Crystal	Symmetry	System	Functional	Remark	Formation energy [eV]
PdNi₃GeSi₃	R3, No. 146	neutral Pd on the Ni site (Pd_Ni), vs. pure elements, 32 atoms/cell	HSE06	doubtful: it includes the strain energy of another functional's geometry	-0.04
Ga₆AlAsSb₆	R3m, No. 160	neutral Sb on the Ga site (Sb_Ga) (site 2 of 6), vs. pure elements, 42 atoms/cell	r2SCAN	-	2.14
TiNb₃C₂N₂	R3m, No. 160	neutral Ti vacancy (V_Ti), vs. pure elements, 32 atoms/cell	HSE06	doubtful: it includes the strain energy of another functional's geometry	5.22
Ti₂W₄CN₅	P3m1, No. 156	neutral W vacancy (V_W) (site 3 of 4), vs. pure elements, 48 atoms/cell	PET-OMAD-S (machine-learned potential)	-	-0.32
Ca3Al3Si2TaO14	P321	neutral O vacancy (next to 1 Al and 1 Si), 46-atom cell, from the pure elements	r2SCAN	-	6.21
WTi₇Si₅Ge₃	Pm, No. 6	neutral Ge vacancy (V_Ge) (next to 2 Ge, 2 Si, 7 Ti and 1 W), vs. pure elements, 32 atoms/cell	OFR2	doubtful: it includes the strain energy of another functional's geometry	1.71
In₂GaP₃	Pmn2₁, No. 31	neutral Ga vacancy (V_Ga), vs. pure elements, 24 atoms/cell	HSE06	doubtful: it includes the strain energy of another functional's geometry	4.28
HfTiIr₂Co₂Zn₂	P4̄m2, No. 115	neutral Zn vacancy (V_Zn) (site 1 of 2), vs. pure elements, 32 atoms/cell	BEEF-vdW	-	2.70
Ca₂RhPt₃	R3̄m, No. 166	neutral Rh vacancy (V_Rh), vs. pure elements, 24 atoms/cell	r²SCAN+D3(BJ)-ATM	-	1.59
IrNi2CuAl4	Pmm2	neutral Ir vacancy (next to 8 Al, 3 Cu and 3 Ir), 32-atom cell, from the pure elements	BEEF-vdW	doubtful: it includes the strain energy of another functional's geometry	1.55
Zr₂CuP	Amm2, No. 38	neutral P vacancy (V_P), vs. pure elements, 28 atoms/cell	HSE06	doubtful: it includes the strain energy of another functional's geometry	5.07
B₅N₃P₂	Imm2, No. 44	neutral B vacancy (V_B) (next to 3 N), vs. pure elements, 70 atoms/cell	r2SCAN	-	2.46
Ti₃RhZn₂	P4mm, No. 99	neutral C in an interstitial position (Cᵢ), vs. pure elements, 24 atoms/cell	HSE06	doubtful: it includes the strain energy of another functional's geometry	-0.07
TaPd₅Al	P4/mmm, No. 123	neutral Ta vacancy (V_Ta), vs. pure elements, 28 atoms/cell	PET-OMat-S (machine-learned potential)	-	2.54
ZrIr₂In	P4/mmm, No. 123	neutral Zr vacancy (V_Zr), vs. pure elements, 32 atoms/cell	r²SCAN-L	doubtful: it includes the strain energy of another functional's geometry	2.29
Ti₃FeAl₃Si₂	P31m, No. 157	neutral Si vacancy (V_Si), vs. pure elements, 27 atoms/cell	HSE06	doubtful: it includes the strain energy of another functional's geometry	2.35
AlSnS₂	R3̄m, No. 166	neutral Al on the Sn site (Al_Sn), vs. pure elements, 28 atoms/cell	r²SCAN+SOC	doubtful: it includes the strain energy of another functional's geometry	0.09
La₂RhSi₃	P6/mmm, No. 191	neutral La on the Rh site (La_Rh), vs. pure elements, 24 atoms/cell	r²SCAN+SOC	doubtful: it includes the strain energy of another functional's geometry	3.64
Rb₂NaNbOF₅	I4mm, No. 107	neutral F vacancy (V_F) (2-fold site), vs. pure elements, 30 atoms/cell	r²SCAN+D3(BJ)	-	7.10
K2CuPbN6O12	Fmmm	neutral O vacancy, 44-atom cell, from the pure elements	SevenNet-l3i5 (machine-learned potential)	-	1.97
BaAgIn₆	P4/mmm, No. 123	neutral Ba vacancy (V_Ba), vs. pure elements, 32 atoms/cell	HSE06	doubtful: it includes the strain energy of another functional's geometry	3.11
In₂GaN₃	P31m, No. 157	neutral In on the Ga site (In_Ga), vs. pure elements, 36 atoms/cell	HSE06	doubtful: it includes the strain energy of another functional's geometry	1.08
SrMgGaGe₂	I4̄m2, No. 119	neutral Mg on the Ga site (Mg_Ga), vs. pure elements, 25 atoms/cell	PET-OMat-S (machine-learned potential)	-	-0.24
La₂Rh₃GaSi₄	P4̄m2, No. 115	neutral Si vacancy (V_Si) (site 1 of 3), vs. pure elements, 30 atoms/cell	r²SCAN+SOC	doubtful: it includes the strain energy of another functional's geometry	1.94
SnGeSi14	R3m	neutral Si vacancy (site 9 of 14), 48-atom cell, from the pure elements	r²SCAN+rVV10	doubtful	3.79
NaNiSO₄F	C2/c, No. 15	neutral Na vacancy (V_Na), vs. pure elements, 32 atoms/cell	PBEsol	not the ground state	3.86
AgAu2InSb2	P-4m2	neutral Sb vacancy (site 2 of 2), 24-atom cell, from the pure elements	GAM	doubtful: it includes the strain energy of another functional's geometry	-0.03
Ta2VPd9	P4/mmm	neutral Pd vacancy (site 3 of 4), 24-atom cell, from the pure elements	vdW-DF2	not the ground state; doubtful: it includes the strain energy of another functional's geometry	0.55
CuSO₄	P4̄2c, No. 112	neutral Cu vacancy (V_Cu), vs. pure elements, 24 atoms/cell	r2SCAN	doubtful: it includes the strain energy of another functional's geometry	1.58
ScCoNiGa	F4̄3m, No. 216	neutral Sc on the Ga site (Sc_Ga), vs. pure elements, 32 atoms/cell	PBEsol	-	0.92
Pd₄AuIn₃	P4/mmm, No. 123	neutral Au on the In site (Au_In) (site 2 of 3), vs. pure elements, 32 atoms/cell	PET-OMAD-S (machine-learned potential)	-	0.83
Pd2NiTe6	P-31m	neutral Pd vacancy, 27-atom cell, from the pure elements	PET-OMat-S (machine-learned potential)	-	1.54